DFT results

Formula & Symmetry & Functional & Mixing energy relative to BaCa₂PSb and BaCa₂PAs in the P4mm structure [meV per atom] & m_h* (harmonic average over directions) [m0] \\
\hline
Ba2Ca4P2SbAs & I4mm & LDA & 2.189 & 1.655 \\